compound  space group  system  theory  remark  result
InAlSb₂ (indium aluminum antimonide)  R3m  ε_biax = +2% in the (0001) plane, all other strains zero  DFT (PBEsol)  without LO-TO splitting  maximum zone-center phonon frequency (no LO-TO splitting) 297 1/cm
Na₄KI₅ (sodium potassium iodide)  R3̄m  -  HSE06 hybrid DFT  -  computed E_g 4.62 eV
intermetallic LiVPtZn  F4̄3m  -  PET-OMat-S+D3(BJ) (machine-learned potential)  -  longitudinal sound speed in the polycrystalline material 5.014 km/s; isotropic aggregate V_S 2.535 km/s; Debye temperature (elastic) 359.8 K
intermetallic MgLaNi₂In₂  P3̄m1  -  r2SCAN meta-GGA  -  heat of formation -0.34 eV atom⁻¹
PtInSi (platinum indium silicide)  P4/nmm  +1.5% axial strain in the [110] direction  HSE06 hybrid DFT  -  density of electronic states g(E) within roughly 0.2 eV on either side of the Fermi level 0.261 states/eV per atom
intermetallic InSnBi  P4̄3m  -  HSE06 hybrid DFT  -  computed E_g 0.00 eV
LiAgIn2Se4  I-4  -  r2SCAN+D3(BJ)  -  computed E_g 1.32 eV
La2Cu3ZnSn4  P-4m2  +1.5% biaxial strain in the (001) plane  r2SCAN meta-GGA  -  unit-cell parameter a 4.575 Å; cell parameter along the c axis 10.60 Å; ρ_calc 7.547 g/cm³; mean NN distance 2.770 Å; shortest center-to-vertex distance in the Cu coordination polyhedron 2.533 Å; first-shell Cu bond distance (max.) 2.686 Å